1. rutile (titanium dioxide), Ti vacancy, spin state with total moment 1 μB for defect charge -1 and 0 μB for defect charge -2, metastable form of the defect at charge -2: DFT (r2SCAN) (remark: one charge is never the lowest (negative U); depends on the cell's size; from an extrapolated curve; such barriers missed their lab check, and real ones can be far lower) E_b (Marcus), electron capture, q = -1 0.00 eV